PBE0-D3(BJ)//ωB97X-D3(BJ) run on gaseous CuCp(PF3), name: (cyclopentadienyl)(trifluorophosphine)copper (remark: not checked against measurements) finished: IE_v = 8.08 eV, adiabatic ionisation potential (AIP) = 7.79 eV, adiabatic electron affinity EA_ad = 0.33 eV, anion VDE = 3.00 eV
B2GP-PLYP-D3(BJ)//ωB97X-D3(BJ) run on gaseous WPhCl5, name: pentachloro(phenyl)tungsten (remark: not checked against measurements) finished: IE_v = 9.14 eV, adiabatic ionisation potential (AIP) = 8.73 eV, vertical EA = 3.48 eV, adiabatic electron affinity EA_ad = 3.75 eV, anion VDE = 3.84 eV
B2GP-PLYP-D3(BJ)//ωB97X-D3(BJ) run on gaseous OsMe3, name: trimethylosmium (remark: not checked against measurements) finished: IE_v = 7.24 eV, adiabatic ionisation potential (AIP) = 7.12 eV, vertical EA = 0.82 eV, adiabatic electron affinity EA_ad = 0.88 eV, anion VDE = 0.87 eV
CCSD(T)//ωB97X-D3(BJ) run on gaseous WOS2, name: oxodisulfidotungsten (remark: not checked against measurements) finished: IE_v = 9.38 eV, adiabatic ionisation energy to the rearranged cation = 9.39 eV, vertical EA = 3.24 eV, adiabatic electron affinity EA_ad = 3.61 eV, anion VDE = 4.25 eV
B2GP-PLYP-D3(BJ)//ωB97X-D3(BJ) run on gaseous As(OEt)2, name: diethoxoarsenic (remark: not checked against measurements) finished: IE_v = 7.55 eV, adiabatic ionisation potential (AIP) = 6.67 eV, vertical EA = 0.56 eV, adiabatic electron affinity EA_ad = 0.91 eV, anion VDE = 1.15 eV
ωB97M-V//ωB97X-D3(BJ) run on gaseous HfCp2Br2, name: dibromobis(cyclopentadienyl)hafnium (remark: not checked against measurements) finished: IE_v = 8.63 eV, adiabatic ionisation potential (AIP) = 8.39 eV, vertical EA = 0.41 eV, adiabatic electron affinity EA_ad = 0.83 eV, anion VDE = 1.08 eV
PBE0-D3(BJ)//ωB97X-D3(BJ) run on gaseous C(OH), name: hydroxocarbon (remark: not checked against measurements) finished: IE_v = 8.80 eV, adiabatic ionisation potential (AIP) = 8.19 eV
B2GP-PLYP-D3(BJ)//ωB97X-D3(BJ) run on gaseous HfH(NMe2)2, name: bis(dimethylamido)hydridohafnium (remark: not checked against measurements) finished: IE_v = 5.82 eV, adiabatic ionisation potential (AIP) = 5.66 eV, adiabatic electron affinity EA_ad = 0.09 eV, anion VDE = 0.28 eV
r2SCAN-D4//ωB97X-D3(BJ) run on gaseous NHSiMe3, name: trimethylsilylaminyl radical (remark: not checked against measurements) finished: IE_v = 9.25 eV, adiabatic ionisation energy to the rearranged cation = 5.78 eV, vertical EA = 1.20 eV, anion VDE = 1.99 eV
CCSD(T)//ωB97X-D3(BJ) run on gaseous Mg(vinyl)2, name: divinylmagnesium (remark: not checked against measurements) finished: IE_v = 8.99 eV, adiabatic ionisation potential (AIP) = 8.51 eV, adiabatic electron affinity EA_ad = 0.30 eV, anion VDE = 0.84 eV
PBE0-D3(BJ)//ωB97X-D3(BJ) run on gaseous GaBr2I, name: dibromoiodogallium finished: IE_v = 9.86 eV
B2GP-PLYP-D3(BJ)//ωB97X-D3(BJ) run on gaseous Sb(vinyl)Cl2, name: dichloro(vinyl)antimony (remark: not checked against measurements) finished: IE_v = 9.68 eV, adiabatic ionisation potential (AIP) = 9.25 eV, vertical EA = 0.12 eV, adiabatic electron affinity EA_ad = 1.71 eV, anion VDE = 3.20 eV
B2GP-PLYP-D3(BJ)//ωB97X-D3(BJ) run on gaseous GaH2(NH2), name: amidodihydridogallium finished: IE_v = 9.76 eV
ωB97M-V//ωB97X-D3(BJ) run on gaseous n-C3F7I, name: heptafluoro-1-iodopropane finished: IE_v = 10.33 eV, adiabatic ionisation potential (AIP) = 10.04 eV
B2GP-PLYP-D3(BJ)//ωB97X-D3(BJ) run on gaseous CF2BrI, name: bromodifluoroiodomethane finished: IE_v = 10.05 eV, adiabatic ionisation potential (AIP) = 9.87 eV
B2GP-PLYP-D3(BJ)//ωB97X-D3(BJ) run on gaseous Rh(O2CH), name: (formato)rhodium (remark: not checked against measurements) finished: IE_v = 8.90 eV, adiabatic ionisation potential (AIP) = 8.42 eV, vertical EA = 0.94 eV